Simulation summary

We ran r²SCAN+SOC on a Mg dopant on an Al site in AlTa₃C₂ MAX phase (doped with 12.5% magnesium) and found that its DOS near EF (about ±0.4 eV) is 0.239 states/eV per atom.

We ran DFT (LDA) on a Mg dopant on a Co site in CoPtO₂ delafossite (sublattice concentration 1/7) and found that its DOS near EF (about ±0.4 eV) is 0.579 states/eV per atom.

When La substituting for Y in YZnGa2 (P4/mmm) (1 in 8) is calculated with r²SCAN+SOC, the DOS near EF (about ±0.4 eV) is 0.345 states/eV per atom.

We ran rev-vdW-DF2 on Sn₂VMnSe₈ (P1̄) (remark: not the ground state) and found that its DOS near EF (about ±0.4 eV) is 0.563 states/eV per atom, its near-EF spin polarization is 37.30 % and its largest single-site spin moment (m_max) is 3.010 μ_B.

We ran hybrid DFT (HSE06) on Au₂Nb (Cmcm) and found that its DOS near EF (about ±0.4 eV) is 0.368 states/eV per atom.

We ran TM on a neutral Pt-on-Ge antisite defect (site 1 of 3) in Zn₃PtSr₂Ge₄ (P4̄m2) (30-atom supercell) and found that its DOS near EF (about ±0.4 eV) is 0.378 states/eV per atom.

When a neutral vacancy on the Si sublattice in NiMgSi (I4/mmm) (30-atom supercell) is calculated with DFT (LDA), the DOS near EF (about ±0.4 eV) is 0.502 states/eV per atom.

When BaLaSi2 (P21/m) is calculated with mBEEF, the DOS near EF (about ±0.4 eV) is 0.649 states/eV per atom.

We ran r²SCAN+SOC on a neutral vacancy on the Ga sublattice (4-fold site) in Ga₂Ag₂Ca (P4/nmm) (30-atom supercell) and found that its DOS near EF (about ±0.4 eV) is 0.443 states/eV per atom.

When Sn₂Zn (Fm3̄m) is calculated with DFT (r2SCAN) (remark: doubtful), the DOS near EF (about ±0.4 eV) is 0.300 states/eV per atom.

We ran optPBE-vdW on titanium ditelluride (TiTe₂) (R3̄m) and found that its DOS near EF (about ±0.4 eV) is 0.546 states/eV per atom.

When a neutral vacancy on the Ag sublattice in Ag₂CaLi₂As₂ (R3̄m) (28-atom supercell) is calculated with DFT-PBEsol, the DOS near EF (about ±0.4 eV) is 0.138 states/eV per atom.

We ran SOGGA11 on Ni2AgSn4 (C2/m) and found that its DOS near EF (about ±0.4 eV) is 0.365 states/eV per atom.

We ran hybrid DFT (HSE06) on Co2Ni3 (I4/mmm) and found that its DOS near EF (about ±0.4 eV) is 0.422 states/eV per atom, its near-EF spin polarization is -51.58 % and its largest single-site spin moment (m_max) is 2.159 μ_B.

We ran DFT (r2SCAN) on an Ag dopant on a Mn site (next to 4 Mn and 4 Si) in trimanganese silicide (Mn₃Si) (Fm3̄m) (sublattice concentration 1/24) (remark: doubtful: the cell isn't fully relaxed) and found that its DOS near EF (about ±0.4 eV) is 0.551 states/eV per atom, its near-EF spin polarization is 77.57 %, its M_tot per cell is 8 μ_B and its largest single-site spin moment (m_max) is 3.311 μ_B.

We ran DFT (r2SCAN) on Mg substituting for V in V2CS (P63/mmc) (1 in 16) and found that its DOS near EF (about ±0.4 eV) is 0.612 states/eV per atom.